First-principles data

yttrium palladium germanide YPd$_2$Ge$_2$ (I4/mmm, no. 139), (100) face, t$_{film}$ = 8.4 Å / rev-vdW-DF2 (remark: doubtful: it includes the strain energy of another functional's geometry) / surface energy 1.47 J/m2
tantalum molybdenum carbide TaMoC$_2$ (P4/mmm, no. 123) / r2SCAN / volume 10.8 Å³/atom